DFT results

crystal, symmetry, method, remark, result
NO2PbSb, Ima2, mBEEF, doubtful: the gap is so narrow that the bands may be inverted, directionally averaged hole effective mass (harmonic mean) 0.612 m_e
ordered FrCs1.5Na0.5H3, Cm, PBEsol, doubtful, directionally averaged hole effective mass (harmonic mean) 0.874 m_e
AlGaO6Zn3, R3m, BEEF-vdW, -, directionally averaged hole effective mass (harmonic mean) 1.112 m_e
AlGaN3Sc, P3m1, TM, -, directionally averaged hole effective mass (harmonic mean) 0.663 m_e
K3SbSe3, R3m, PBEsol, -, directionally averaged hole effective mass (harmonic mean) 1.019 m_e; shear modulus (VRH average) 6.83 GPa; VRH-averaged elastic modulus E 17.75 GPa; c11 20.85 GPa; c12 6.14 GPa
Ba2ZrS2Te2, I4/mmm, r2SCAN, doubtful: the gap is so narrow that the bands may be inverted, directionally averaged hole effective mass (harmonic mean) 0.336 m_e
AlCsTe2, C2/c, HSE06, -, directionally averaged hole effective mass (harmonic mean) 0.965 m_e
CsLiSnCl6, P312, PBEsol, doubtful, directionally averaged hole effective mass (harmonic mean) 5.064 m_e
GaI5Rb4, I4, r2SCAN, -, directionally averaged hole effective mass (harmonic mean) 1.950 m_e
Ag2BrH6IP2, Pm, PBEsol, -, directionally averaged hole effective mass (harmonic mean) 1.284 m_e; shear modulus (VRH average) 4.26 GPa; VRH-averaged elastic modulus E 11.22 GPa; Poisson's ratio (Hill) 0.318; polycrystalline longitudinal elastic wave velocity v_l 2.018 km/s
BBaKO3, C2/m, r2SCAN, doubtful, directionally averaged hole effective mass (harmonic mean) 3.757 m_e
AtLa3O4, P4/mmm, r2SCAN, doubtful, directionally averaged hole effective mass (harmonic mean) 2.206 m_e
Al3As4Ga3P2, P3m1, r2SCAN+D3(BJ), -, directionally averaged hole effective mass (harmonic mean) 0.249 m_e
MgAgCl3, R-3, r2SCAN, doubtful, directionally averaged hole effective mass (harmonic mean) 2.367 m_e
AcBaGaO4, I4mm, TASK, -, directionally averaged hole effective mass (harmonic mean) 1.305 m_e
Hg4Mg2Se3Te3, P1, LAK, -, directionally averaged hole effective mass (harmonic mean) 0.170 m_e